Computed values

1. TiO2 in the anatase structure with O-site substitution of 1 S per 8 f.u., stress-free P1 structure: r2SCAN+rVV10 (remark: not checked against measurements; functionals give different space groups) mean titanium–ligand distance 1.955 Å, shortest bond distance involving titanium 1.833 Å, effective coordination number (ECoN) of Ti 5.6, largest titanium shift from the ideal position 0.19 Å, largest oxygen shift from the ideal position 0.37 Å, largest sulfur shift from the ideal position 0.81 Å
2. anatase polymorph of TiO2 doped substitutionally with 1 Mg (for Ti) and interstitially with 2 H per 8 formula units, most stable of the configurations tested, unstressed, P1 space group: r2SCAN+rVV10 (remark: not checked against measurements) mean titanium–ligand distance 1.943 Å, shortest bond distance involving titanium 1.840 Å, effective coordination number (ECoN) of Ti 5.8, largest titanium shift from the ideal position 0.14 Å, mean magnesium–ligand distance 2.036 Å, shortest bond distance involving magnesium 2.003 Å
3. anatase TiO2, (001) film clamped to the lattice of SrRuO3, space group P41212: r2SCAN+rVV10 (remark: not checked against measurements) mean titanium–ligand distance 1.958 Å, shortest bond distance involving titanium 1.904 Å, effective coordination number (ECoN) of Ti 5.8, largest titanium shift from the ideal position 0.15 Å, largest oxygen shift from the ideal position 0.06 Å
4. rutile TiO2 with 1 Zn_Ti and 2 H_i per 8-f.u. cell, lowest in energy of the arrangements tried, relaxed to σ_ij = 0, Cm space group: r2SCAN+rVV10 (remark: not checked against measurements) mean titanium–ligand distance 1.943 Å, shortest bond distance involving titanium 1.839 Å, effective coordination number (ECoN) of Ti 5.6, largest titanium shift from the ideal position 0.21 Å, mean zinc–ligand distance 2.060 Å, shortest bond distance involving zinc 1.996 Å
5. Si-doped brookite TiO2 (1 Si on Ti sites per 16 f.u.), stress-free P1 structure: r2SCAN+rVV10 (remark: not checked against measurements; the brookite cell's phonons weren't tested) mean titanium–ligand distance 1.941 Å, effective coordination number (ECoN) of Ti 5.8, mean silicon–ligand distance 1.803 Å, effective coordination number (ECoN) of Si 6
6. anatase TiO2 with 1 Al for Ti and 1 P for Ti in 8 formula units, lowest arrangement found, stress-free, space group P1: r2SCAN+rVV10 (remark: not checked against measurements) mean titanium–ligand distance 1.922 Å, effective coordination number (ECoN) of Ti 5.3, mean aluminum–ligand distance 1.881 Å, effective coordination number (ECoN) of Al 5.6, mean phosphorus–ligand distance 1.547 Å, effective coordination number (ECoN) of P 4
7. La-substituted rutile TiO2 (8-f.u. supercell, 2 La_Ti, 1 oxygen vacancy), lowest-energy config. found, (001) film, ε_biaxial = 0%, SG P1: r2SCAN+rVV10 (remark: not checked against measurements; the rutile cell is partly reconstructed) mean titanium–ligand distance 1.895 Å, shortest bond distance involving titanium 1.730 Å, effective coordination number (ECoN) of Ti 4.8, largest titanium shift from the ideal position 0.75 Å, mean lanthanum–ligand distance 2.414 Å, shortest bond distance involving lanthanum 2.313 Å
8. brookite TiO2 with 1 Be for Ti and 1 O vacancy in 16 formula units, lowest arrangement found, stress-free, space group P1: r2SCAN+rVV10 (remark: not checked against measurements; the brookite cell is partly reconstructed; the brookite cell's phonons weren't tested) mean titanium–ligand distance 1.927 Å, effective coordination number (ECoN) of Ti 5.4, mean beryllium–ligand distance 1.655 Å, effective coordination number (ECoN) of Be 3.6
9. TiO2 (anatase), Imma phase under +3% (100) epitaxial strain: r2SCAN+rVV10 (remark: not checked against measurements) mean titanium–ligand distance 1.956 Å, shortest bond distance involving titanium 1.905 Å, effective coordination number (ECoN) of Ti 5.8, largest titanium shift from the ideal position 0.06 Å, largest oxygen shift from the ideal position 0.04 Å
10. TiO2 in the anatase structure with Ti-site substitution of 2 Ce per 8 f.u., SG P-1, 1 SQS cell, unstressed: r2SCAN+rVV10 (remark: not checked against measurements; the anatase cell is partly reconstructed) mean titanium–ligand distance 1.928 Å, effective coordination number (ECoN) of Ti 5.6, mean cerium–ligand distance 2.281 Å, effective coordination number (ECoN) of Ce 6.4
11. periodic (100) heterostructure of rutile-structured TiO2 and ZrO2, P2 phase, 1/3 stacking of cation planes, no applied stress: r2SCAN+rVV10 (remark: not checked against measurements) mean titanium–ligand distance 1.902 Å, shortest bond distance involving titanium 1.834 Å, effective coordination number (ECoN) of Ti 4.4, largest titanium shift from the ideal position 0.28 Å, mean zirconium–ligand distance 2.097 Å, shortest bond distance involving zirconium 2.083 Å
12. brookite (TiO2)_8 cell with 1 O missing and 2 Dy occupying Ti positions, lowest-energy config. found, stress = 0, SG P-1: r2SCAN+rVV10 (remark: not checked against measurements; the brookite cell is probably only metastable; the brookite cell is partly reconstructed; the brookite cell's phonons weren't tested) mean titanium–ligand distance 1.880 Å, effective coordination number (ECoN) of Ti 4.7, mean dysprosium–ligand distance 2.281 Å, effective coordination number (ECoN) of Dy 6.8
13. α-PbO2-type TiO2 with 2 Ga for Ti and 2 Cl for O in 8 formula units, lowest arrangement found, stress-free, space group P1: r2SCAN+rVV10 (remark: not checked against measurements; the α-PbO2-type cell is partly reconstructed; the α-PbO2-type cell's phonons weren't tested) mean titanium–ligand distance 1.917 Å, effective coordination number (ECoN) of Ti 4.7, mean gallium–ligand distance 1.916 Å, effective coordination number (ECoN) of Ga 4.5
14. rutile TiO2, (100) film clamped to the lattice of SnO2, space group Pnn2: r2SCAN+rVV10 (remark: not checked against measurements) mean titanium–ligand distance 1.920 Å, shortest bond distance involving titanium 1.842 Å, effective coordination number (ECoN) of Ti 4.6, largest titanium shift from the ideal position 0.28 Å, largest oxygen shift from the ideal position 0.06 Å
15. TiO2:B,Ta (rutile, 1 B_Ti + 1 Ta_Ti in 8 f.u.), most stable of the configurations tested, unstressed, P1 space group: r2SCAN+rVV10 (remark: not checked against measurements) mean titanium–ligand distance 1.936 Å, shortest bond distance involving titanium 1.778 Å, effective coordination number (ECoN) of Ti 5.5, largest titanium shift from the ideal position 0.17 Å, mean tantalum–ligand distance 1.977 Å, shortest bond distance involving tantalum 1.894 Å
16. anatase polymorph of TiO2 doped substitutionally with 1 Bi (for Ti) and interstitially with 1 H per 8 formula units, most stable of the configurations tested, unstressed, P1 space group: r2SCAN+rVV10 (remark: not checked against measurements) mean titanium–ligand distance 1.940 Å, effective coordination number (ECoN) of Ti 5.7, mean bismuth–ligand distance 2.300 Å, effective coordination number (ECoN) of Bi 5.7, mean hydrogen–ligand distance 0.976 Å, effective coordination number (ECoN) of H 1